Simulation summary

[r²SCAN] LiZr3Pd2N (Fd-3m): weighted surface energy of the Wulff shape = 1.49 J m⁻², Wulff area ratio A_{hkl}/A_total for the dominant form = 72 %, flatness of the equilibrium crystal shape = 1, elongation of the crystal's equilibrium form = 1, sphericity (Wulff construction) = 0.92, formation energy E_f of 5 nm NPs = -0.751 eV atom⁻¹
[r²SCAN] Fe6GeSb3 (P63/m): weighted surface energy of the Wulff shape = 0.57 J m⁻², flatness of the equilibrium crystal shape = 1, elongation of the crystal's equilibrium form = 2.14, sphericity (Wulff construction) = 0.87, formation energy E_f of 5 nm NPs = 0.184 eV atom⁻¹